r²SCAN+rVV10 gives the (210) surface of Mg3CdSe4 [P-43m] (ending in half a plane of MgCd over 2 Se, from the bulk band edges) an electron affinity χ of 3.91 eV. HSE06 gives the (010) surface of C10H18N2O7 [Pc] (ending in H (out of CHO) over O (out of CO), HO (out of H2O), H (out of H2O), CH, C (out of CO), CO (out of CHO) and C, from the bulk band edges) an electron affinity χ of 1.10 eV. r2SCAN gives the (001) surface plane of simmonsite (Na2LiAlF6) (2 F termination above LiAl, from the bulk band edges) an electron affinity χ of 0.53 eV. HSE06 gives the (211) surface plane of tetragonal C8 N8 Ni2 W1 [I4/mcm] (C termination above N, C and C, from the bulk band edges) an electron affinity χ of 3.71 eV. HSE06 gives the (011) surface plane of orthorhombic Ba1 Cu1 Dy1 Te3 [Cmcm] (Cu termination above Te, from the bulk band edges) (remark: 4f levels left out) an electron affinity χ of 4.20 eV. HSE06 gives the (21-34) surface plane of rhombohedral Ca1 O2 Sr1 [R-3m] (Ca1 O2 Sr1 termination above Ca1 O2 Sr1, from the bulk band edges) an electron affinity χ of -0.21 eV. HSE06 gives the (130) surface plane of orthorhombic F5 Ga1 Mg1 [C2221] (F termination above F and Ga, from the bulk band edges) an electron affinity χ of 4.07 eV. r2SCAN predicts that the (110) surface of Mg3Nb2O8 [Cmce] (ending in O over half a plane of O and MgNbO, from the bulk band edges) has an electron affinity χ of 3.41 eV. r2SCAN predicts that the (010) surface of Au3SnP7 [P21/m] (ending in AuSnP over Au, from the bulk band edges) has an electron affinity χ of 4.25 eV. HSE06 predicts that the (10-10) surface plane of trigonal In2 Se3 [P-3m1] (Se (out of InSe) termination above In (out of InSe) and Se, from the bulk band edges) has an electron affinity χ of 5.82 eV. Experiment gives In2 Se3 (α) an electron affinity of 3.6 eV (nanostructure, 57 nm thick nanosheet). HSE06 gives the (10-11) surface of LaIr3Si7 [R-3c] (ending in Si over IrSi, from the bulk band edges) an electron affinity χ of 3.82 eV. r²SCAN+U+rVV10 gives the (011) surface plane of monoclinic C4H8K2N4NiO10 [P21/c] (2 H termination above H, from the bulk band edges) an electron affinity χ of 2.05 eV. r2SCAN predicts that the (111) surface plane of cubic Rh1 Sc1 Zn4 [F-43m] (3 Zn termination above Rh, from the bulk band edges) has an electron affinity χ of 3.58 eV. HSE06 predicts that the (210) surface plane of cubic K3 Sb1 Se3 [P213] (Sb termination above K and Se, from the bulk band edges) has an electron affinity χ of 1.66 eV. HSE06 predicts that the (10-11) surface plane of trigonal Ba3 S2 Te1 [P-3m1] (half a plane of Ba termination above S, Ba and Te, from the bulk band edges) has an electron affinity χ of 1.82 eV. HSE06 predicts that the (11-20) surface plane of rhombohedral Cs2 F6 K1 V1 [R-3m] (2 F termination above Cs2KVF2, from the bulk band edges) has an electron affinity χ of 2.01 eV. r²SCAN+rVV10 gives the (210) surface plane of cubic antiperovskite K3AuO (K2O termination above KAu, from the bulk band edges) an electron affinity χ of 1.97 eV. HSE06 predicts that the (001) surface of Ag2HgSnS4 [I-42m] (ending in half a plane of Ag over 2 S, from the bulk band edges) has an electron affinity χ of 4.76 eV. r2SCAN predicts that the (102) surface of Cu2InGaSe4 [I-42m] (ending in Se over Cu2InGaSe2, from the bulk band edges) has an electron affinity χ of 4.89 eV. r²SCAN+U gives the (111) surface of Ni3O4 [Cmmm] (ending in Ni over O, from the bulk band edges) an electron affinity χ of 4.46 eV. HSE06 predicts that the (10-10) surface plane of hexagonal Ba1 Fe4 O7 [P63/m] (BaFe2O4 termination above Fe4O6, from the bulk band edges) has an electron affinity χ of 2.88 eV. r2SCAN predicts that the (131) surface plane of orthorhombic Ca1 O6 Pd1 Pt2 [Cmmm] (O termination above PdPt, from the bulk band edges) has an electron affinity χ of 4.26 eV. r2SCAN predicts that the (10-11) surface plane of huntite-type YGa3(BO3)4 (O termination above O and B, from the bulk band edges) has an electron affinity χ of 2.08 eV. r2SCAN predicts that the (100) surface plane of orthorhombic F4 Mg1 Sr1 [Cmc21] (F4 Mg1 Sr1 termination above F4 Mg1 Sr1, from the bulk band edges) has an electron affinity χ of 0.13 eV.